crystal; system; method; remark; energy change from the isolated neutral dangling bond and gaseous HF to the initial state [eV]; transition-state energy, ETS, with the bare neutral dangling bond and HF in the gas phase as the energy zero [eV]; EFS relative to neutral DB + HF(g) [eV]; energy of the separated products relative to the separated reactants [eV]
a C dangling bond (backed by three C, a C on a Si site of the top layer) near the interface of SiO2 on the polar faces of 4H-SiC (model 4); 0.9 Å into the 4H-SiC from interface 1, the Si face, (0001), of 4H-SiC against SiO2, total charge 0, reaction: C• + HF → C-F + H; RPBE; "one path at one site in one model; not checked against measurements"; 0.33; 2.80; 2.13; 1.82